[LDA] RhMoO5 [Pmma, no. 51] (remark: doubtful: it includes the strain energy of another functional's geometry): heat of formation = -1.76 eV/atom
[PET-MAD-S 1.6 (machine-learned potential)] Y5S6 [C2/m, no. 12]: heat of formation = -2.40 eV/atom